First-principles data

According to HSE06, a neutral hafnium-site vacancy (V$_{Hf}$) in MgHfO$_{3}$ (R-3, rhombohedral) (40-atom cell, from the pure elements) (remark: doubtful: it includes the strain energy of another functional's geometry) has a formation energy of 16.83 eV.
According to r²SCAN+D3(BJ)-ATM, a (010)-oriented α-Rb$_{2}$Te surface (Pnma, orthorhombic) (11.0 Å film) has an ionization potential of 3.35 eV. Experimentally, Rb2Te (phase not stated) has an ionisation energy of 3.7 eV (photoemission threshold).